Formula; Space group; Theory; Remark; Alloy formation enthalpy from the Pm parent compounds AgIn and AuIn [meV atom⁻¹]
monoclinic AgAu4In5; Pm; PBEsol; doubtful: the cell and its end members may not have kept one structure; -21.44